Simulation summary

## low-density a-InGaZnO₄ (ρ = 5.53 g/cm³), O atom (bonded to 3 In and 1 Zn; to 3 In without the defect; 3.01 Å from the defect) at interstitial H (charge -1; as H on metal; nearest metals Zn at 1.7 Å, In at 1.9 Å, Ga at 3.1 Å, Ga at 3.4 Å and Zn at 3.4 Å)
r²SCAN results
remark: not checked against measurements; a learned potential made the glass; usually not the lowest form at this charge; without the cell's charged background, about 0.2 eV higher per unit of positive charge; with the core hole its sign may differ
initial-state O 1s binding energy relative to the average for oxygen in the defect-free film: -0.09 eV
initial-state ΔBE(O 1s) vs. the same atom without the defect: -0.02 eV